AuPtSe₃ in P2/m by HSE06 -> calculated bandgap energy 0.9 eV